| Compound | Space group | Case | Functional | Remark | Lattice thermal conductivity at 200 K [W/(m K)] | Lattice thermal conductivity at 400 K [W/(m K)] | Lattice thermal conductivity at 600 K [W/(m K)] |
|---|---|---|---|---|---|---|---|
| zinc-blende gallium arsenide | - | carbon on the arsenic site, charge -1, no free-carrier scattering, 1e20 defects/cm³ | r²SCAN + T-matrix and Boltzmann transport | this method missed its lab check on dopants that give free carriers; the defect's scattering is probably a little low | 44.4 | 23.2 | 15.6 |
| zinc-blende indium phosphide | F-43m, cubic | aluminum interstitial, charge +3, no free-carrier scattering, 1e20 defects/cm³ | HSE06 (partly with r²SCAN force constants) + T-matrix and Boltzmann transport | the same calculation in r2SCAN missed its lab check on dopants that give free carriers; the defect's scattering is probably a little low | 34.6 | 19.3 | 13.8 |
| zinc-blende silicon carbide | - | tin on the carbon site, neutral, 1e20 defects/cm³ | r²SCAN + T-matrix and Boltzmann transport | this method missed its lab check; may not be converged in the phonon mesh | 232 | 149 | 111 |
| wurtzite aluminum nitride | P63mc, hexagonal | germanium on the aluminum site, charge +1, no free-carrier scattering, 1e20 defects/cm³, averaged over directions | PBEsol (partly with r²SCAN force constants) + T-matrix and Boltzmann transport | the same calculation in r2SCAN missed its lab check on dopants that give free carriers; the defect's scattering is probably a little low | 261 | 131 | 89.2 |
| alpha-alumina | - | phosphorus on the aluminum site, neutral, 1e20 defects/cm³, averaged over directions | HSE06 (partly with r²SCAN force constants) + T-matrix and Boltzmann transport | the same calculation in r2SCAN missed its lab check | 51.8 | 22.0 | 14.8 |
| zinc-blende gallium phosphide | - | hafnium on the gallium site, charge +1, no free-carrier scattering, 1e20 defects/cm³ | PBEsol (partly with r²SCAN force constants) + T-matrix and Boltzmann transport | the same calculation in r2SCAN missed its lab check on dopants that give free carriers; the defect's scattering is probably a little low; from a small supercell, whose images affect the defect strongly | 39.8 | 22.7 | 16.4 |
| cubic boron phosphide | - | fluorine on the phosphorus site, charge +1, 1 unpaired electron, F relaxed off the site, no free-carrier scattering, 1e20 defects/cm³ | PBEsol (partly with r²SCAN force constants) + T-matrix and Boltzmann transport | the same calculation in r2SCAN missed its lab check on dopants that give free carriers; leaves out scattering by the defect's spin or reorientation; from a small supercell, whose images affect the defect strongly | 201 | 100 | 74.0 |
| cubic diamond (carbon) | - | nitrogen interstitial, charge +1, no free-carrier scattering, 1e20 defects/cm³ | PBEsol (partly with r²SCAN force constants) + T-matrix and Boltzmann transport | the same calculation in r2SCAN missed its lab check on dopants that give free carriers; from a small supercell, whose images affect the defect strongly; the force constants are rough | 1260 | 530 | 434 |
| α-gallium oxide | - | antimony on the gallium site, charge +2, no free-carrier scattering, 1e20 defects/cm³, averaged over directions | r²SCAN + T-matrix and Boltzmann transport | this method missed its lab check on dopants that give free carriers; the defect's scattering is probably a little low | 25.2 | 11.2 | 7.31 |
| ZnInGaO4 (indium gallium zinc oxide) | R3m, rhombohedral | fluorine on the oxygen site, ordered model, (1 Ga + 3 Zn)-coordinated O site, charge +1, no free-carrier scattering, 1e20 defects/cm³, averaged over directions | HSE06 (partly with r²SCAN force constants) + T-matrix and Boltzmann transport | the same calculation in r2SCAN missed its lab check on dopants that give free carriers; the defect's scattering is probably a little low; the real, disordered material conducts heat much less well | 36.1 | 15.9 | 10.3 |
| MgO (magnesium oxide) | Fm-3m, cubic | lithium interstitial, charge +1, no free-carrier scattering, 1e20 defects/cm³ | r²SCAN + T-matrix and Boltzmann transport | this method missed its lab check on dopants that give free carriers; the defect's scattering is probably a little low | 64.5 | 32.4 | 21.3 |
| bixbyite indium oxide | Ia-3, cubic | vacant In lattice site, C2-symmetric In site, charge -3, no free-carrier scattering, 1e20 defects/cm³ | r²SCAN + T-matrix and Boltzmann transport | this method missed its lab check on dopants that give free carriers; the defect's scattering is probably a little low; the change in the bonds probably reaches beyond the atoms calculated; a lower structure may have been missed; this charge state may not be the stable one | 15.1 | 7.87 | 5.56 |
| w-indium nitride | - | hydrogen interstitial, charge +1, no free-carrier scattering, 1e20 defects/cm³, averaged over directions | PBEsol (partly with r²SCAN force constants) + T-matrix and Boltzmann transport | the same calculation in r2SCAN missed its lab check on dopants that give free carriers; the defect's scattering is probably a little low; from a small supercell, whose images affect the defect strongly; the host's gap nearly or wholly closes in this functional; rough, as an atom is too loosely held to be harmonic | 84.9 | 46.7 | 32.2 |
| wurtzite BeO | P63mc | interstitial H, charge -1, no free-carrier scattering, 1e20 defects/cm³, averaged over directions | PBEsol (partly with r²SCAN force constants) + T-matrix and Boltzmann transport | the same calculation in r2SCAN missed its lab check on dopants that give free carriers; the defect's scattering is probably a little low | 350 | 157 | 106 |
| α-germanium | - | lithium interstitial, charge +1, no free-carrier scattering, 1e20 defects/cm³ | r²SCAN + T-matrix and Boltzmann transport | this method missed its lab check on dopants that give free carriers | 83.1 | 40.4 | 26.4 |
| zinc-blende GeSi | F-43m | Mg on Ge's site, ordered model, charge -2, no free-carrier scattering, 1e20 defects/cm³ | HSE06 (partly with r²SCAN force constants) + T-matrix and Boltzmann transport | the same calculation in r2SCAN missed its lab check on dopants that give free carriers; the change in the bonds probably reaches beyond the atoms calculated; the real, disordered material conducts heat much less well | 75.2 | 44.5 | 33.5 |
| wurtzite gallium nitride | P63mc, hexagonal | hydrogen interstitial, charge -1, no free-carrier scattering, 1e20 defects/cm³, averaged over directions | r²SCAN + T-matrix and Boltzmann transport | this method missed its lab check on dopants that give free carriers; the defect's scattering is probably a little low | 238 | 121 | 82.8 |
| zinc-blende indium arsenide | - | antimony on the arsenic site, neutral, 1e20 defects/cm³ | HSE06 (partly with r²SCAN force constants) + T-matrix and Boltzmann transport | the same calculation in r2SCAN missed its lab check | 34.3 | 16.5 | 10.4 |
| zinc-blende aluminum arsenide | F-43m, cubic | cobalt on the aluminum site, charge -1, 3 unpaired electrons, no free-carrier scattering, 1e20 defects/cm³ | HSE06 (partly with r²SCAN force constants) + T-matrix and Boltzmann transport | the same calculation in r2SCAN missed its lab check on dopants that give free carriers; the defect's scattering is probably a little low; leaves out scattering by the defect's spin or reorientation | 82.8 | 44.8 | 30.4 |
| monoclinic HfO2 | P21/c | Mg on Hf's site, charge -2, no free-carrier scattering, 1e20 defects/cm³, averaged over directions | PBEsol (partly with r²SCAN force constants) + T-matrix and Boltzmann transport | the same calculation in r2SCAN missed its lab check on dopants that give free carriers; the defect's scattering is probably a little low; the host's anharmonic force constants fit less well than usual | 16.2 | 8.35 | 5.82 |
| rutile SnO2 | P42/mnm | Li on Sn's site, charge -3, no free-carrier scattering, 1e20 defects/cm³, averaged over directions | HSE06 (partly with r²SCAN force constants) + T-matrix and Boltzmann transport | the same calculation in r2SCAN missed its lab check on dopants that give free carriers; the defect's scattering is probably a little low | 43.5 | 23.8 | 16.6 |
| cubic BAs | F-43m | interstitial F, charge +1, no free-carrier scattering, 1e20 defects/cm³ | r²SCAN + T-matrix and Boltzmann transport | this method missed its lab check on dopants that give free carriers; rough, as an atom is too loosely held to be harmonic; its structure depends on the supercell's size | 228 | 144 | 115 |